Calculated properties

Q: What does DFT-r2SCAN give for potassium hafnium fluoride (K2HfF6) [Fm-3m, no. 225]?
A: The effective mass of electrons is 0.58 mₑ.

Task: estimate the DFT-r2SCAN result for NiAsF [P21].
Answer: effective mass of electrons 1.80 mₑ

Task: estimate the r2SCAN+U+rVV10 result for brucite-type Ni(OH)2.
Answer: effective mass of electrons 0.42 mₑ

Q: What does r2SCAN+U give for ordered Mg0.5Zn0.5VO3 [Cm, no. 8]?
A: The effective mass of electrons is 6.60 mₑ.

Task: estimate the r2SCAN+rVV10 result for barium indium arsenide (Ba3In2As4) [Pnnm, no. 58].
Answer: effective mass of electrons 0.14 mₑ

Q: What does DFT-r2SCAN give for LiYHfS4 [Imma]?
A: The effective mass of electrons is 0.53 mₑ.

Task: estimate the r2SCAN+rVV10 result for Hg2TcCl8 [C2/m].
Answer: effective mass of electrons 17.00 mₑ

Q: What does r2SCAN+rVV10 give for C10H9ClN2O4 [Pc, no. 7]?
A: The effective mass of electrons is 12.00 mₑ.

Task: estimate the r2SCAN+rVV10 result for silver iron gallium telluride (AgFe2GaTe4) [I-42m, no. 121].
Answer: effective mass of electrons 1.50 mₑ

Q: What does r2SCAN+rVV10 give for ReCO4N3H6 [P-1]?
A: The effective mass of electrons is 8.90 mₑ.

Task: estimate the r2SCAN+rVV10 result for mercury rhenium oxide (Hg2ReO5) [P-1, no. 2].
Answer: effective mass of electrons 0.52 mₑ

Task: estimate the r2SCAN+rVV10 result for ordered KBr0.625Cl0.375 [R-3m, no. 166].
Answer: effective mass of electrons 0.41 mₑ